First-principles data

dirhodium phosphide (space group Fm-3m) by PBEsol, quasi-harmonic to first order -> direction-averaged linear CTE at room temperature from PBEsol 7.2 ×10⁻⁶ K⁻¹, PBEsol mean coefficient of linear thermal expansion (CLTE) between 300 and 1000 K 7.9 ×10⁻⁶ K⁻¹, PBEsol Grüneisen parameter γ at room temperature 2.00, isochoric thermal pressure coefficient at room temperature calculated with the PBEsol functional 5.40 MPa/K
TbAs (space group Fm-3m) by PBEsol, quasi-harmonic to first order -> direction-averaged linear CTE at room temperature from PBEsol 9.7 ×10⁻⁶ K⁻¹, PBEsol mean coefficient of linear thermal expansion (CLTE) between 300 and 1000 K 10.0 ×10⁻⁶ K⁻¹, PBEsol Grüneisen parameter γ at room temperature 1.44, isochoric thermal pressure coefficient at room temperature calculated with the PBEsol functional 2.40 MPa/K
Th4Si3 (space group I-43d) by PBEsol, quasi-harmonic to first order -> direction-averaged linear CTE at room temperature from PBEsol 7.7 ×10⁻⁶ K⁻¹, PBEsol mean coefficient of linear thermal expansion (CLTE) between 300 and 1000 K 8.2 ×10⁻⁶ K⁻¹, PBEsol Grüneisen parameter γ at room temperature 1.29, isochoric thermal pressure coefficient at room temperature calculated with the PBEsol functional 2.04 MPa/K
Sm2ThAlC (space group P4/mmm) by PBEsol, quasi-harmonic to first order -> direction-averaged linear CTE at room temperature from PBEsol 5.0 ×10⁻⁶ K⁻¹, PBEsol mean coefficient of linear thermal expansion (CLTE) between 300 and 1000 K 5.3 ×10⁻⁶ K⁻¹, PBEsol Grüneisen parameter γ at room temperature 0.75, isochoric thermal pressure coefficient at room temperature calculated with the PBEsol functional 1.19 MPa/K
TaB (space group Cmcm) by PBEsol, quasi-harmonic to first order -> direction-averaged linear CTE at room temperature from PBEsol 4.8 ×10⁻⁶ K⁻¹, PBEsol mean coefficient of linear thermal expansion (CLTE) between 300 and 1000 K 5.9 ×10⁻⁶ K⁻¹, PBEsol Grüneisen parameter γ at room temperature 1.54
NiH (space group P63/mmc) by PBEsol, quasi-harmonic to first order -> direction-averaged linear CTE at room temperature from PBEsol 17.8 ×10⁻⁶ K⁻¹, PBEsol Grüneisen parameter γ at room temperature 2.39, isochoric thermal pressure coefficient at room temperature calculated with the PBEsol functional 10.89 MPa/K
Ti2AlB2 (space group P-6m2) by PBEsol, quasi-harmonic to first order -> direction-averaged linear CTE at room temperature from PBEsol 6.4 ×10⁻⁶ K⁻¹, PBEsol mean coefficient of linear thermal expansion (CLTE) between 300 and 1000 K 7.9 ×10⁻⁶ K⁻¹, PBEsol Grüneisen parameter γ at room temperature 1.23, PBEsol linear CTE along a at room temperature 6.3 ×10⁻⁶ K⁻¹, CTE along b at room temperature (PBEsol) 6.3 ×10⁻⁶ K⁻¹, PBEsol linear thermal expansion coefficient along the c axis at room temperature 6.6 ×10⁻⁶ K⁻¹
AlSiCN (space group P3m1) by PBEsol, quasi-harmonic to first order -> direction-averaged linear CTE at room temperature from PBEsol 2.9 ×10⁻⁶ K⁻¹, PBEsol mean coefficient of linear thermal expansion (CLTE) between 300 and 1000 K 4.7 ×10⁻⁶ K⁻¹, PBEsol Grüneisen parameter γ at room temperature 0.76, isochoric thermal pressure coefficient at room temperature calculated with the PBEsol functional 1.76 MPa/K
LaB2C4 (space group Cmmm) by PBEsol, quasi-harmonic to first order -> direction-averaged linear CTE at room temperature from PBEsol 4.1 ×10⁻⁶ K⁻¹, PBEsol mean coefficient of linear thermal expansion (CLTE) between 300 and 1000 K 5.3 ×10⁻⁶ K⁻¹, PBEsol Grüneisen parameter γ at room temperature 0.82, isochoric thermal pressure coefficient at room temperature calculated with the PBEsol functional 1.52 MPa/K
LaRhSi3 (space group I4mm) by PBEsol, quasi-harmonic to first order -> direction-averaged linear CTE at room temperature from PBEsol 8.7 ×10⁻⁶ K⁻¹, PBEsol mean coefficient of linear thermal expansion (CLTE) between 300 and 1000 K 9.5 ×10⁻⁶ K⁻¹, PBEsol Grüneisen parameter γ at room temperature 1.53, isochoric thermal pressure coefficient at room temperature calculated with the PBEsol functional 3.26 MPa/K
DyRhBi (space group F-43m) by PBEsol, quasi-harmonic to first order -> direction-averaged linear CTE at room temperature from PBEsol 10.8 ×10⁻⁶ K⁻¹, PBEsol mean coefficient of linear thermal expansion (CLTE) between 300 and 1000 K 11.0 ×10⁻⁶ K⁻¹, PBEsol Grüneisen parameter γ at room temperature 1.82, isochoric thermal pressure coefficient at room temperature calculated with the PBEsol functional 3.21 MPa/K
LaIrSi3 (space group I4mm) by PBEsol, quasi-harmonic to first order -> direction-averaged linear CTE at room temperature from PBEsol 8.1 ×10⁻⁶ K⁻¹, PBEsol mean coefficient of linear thermal expansion (CLTE) between 300 and 1000 K 8.8 ×10⁻⁶ K⁻¹, PBEsol Grüneisen parameter γ at room temperature 1.51, isochoric thermal pressure coefficient at room temperature calculated with the PBEsol functional 3.19 MPa/K
BaCu6P2 (space group P4/mmm) by PBEsol, quasi-harmonic to first order -> direction-averaged linear CTE at room temperature from PBEsol 16.5 ×10⁻⁶ K⁻¹, PBEsol mean coefficient of linear thermal expansion (CLTE) between 300 and 1000 K 17.2 ×10⁻⁶ K⁻¹, PBEsol Grüneisen parameter γ at room temperature 1.65, isochoric thermal pressure coefficient at room temperature calculated with the PBEsol functional 4.14 MPa/K
ZrRh2P2 (space group P-3m1) by PBEsol, quasi-harmonic to first order -> direction-averaged linear CTE at room temperature from PBEsol 7.8 ×10⁻⁶ K⁻¹, PBEsol mean coefficient of linear thermal expansion (CLTE) between 300 and 1000 K 8.6 ×10⁻⁶ K⁻¹, PBEsol Grüneisen parameter γ at room temperature 1.83, isochoric thermal pressure coefficient at room temperature calculated with the PBEsol functional 4.42 MPa/K
Nb4WSnC4 (space group P-6m2) by PBEsol, quasi-harmonic to first order -> direction-averaged linear CTE at room temperature from PBEsol 5.4 ×10⁻⁶ K⁻¹, PBEsol mean coefficient of linear thermal expansion (CLTE) between 300 and 1000 K 6.3 ×10⁻⁶ K⁻¹, PBEsol Grüneisen parameter γ at room temperature 1.56
Mg3Ir4Ge (space group Im-3m) by PBEsol, quasi-harmonic to first order -> direction-averaged linear CTE at room temperature from PBEsol 10.2 ×10⁻⁶ K⁻¹, PBEsol mean coefficient of linear thermal expansion (CLTE) between 300 and 1000 K 10.9 ×10⁻⁶ K⁻¹, PBEsol Grüneisen parameter γ at room temperature 2.12, isochoric thermal pressure coefficient at room temperature calculated with the PBEsol functional 5.67 MPa/K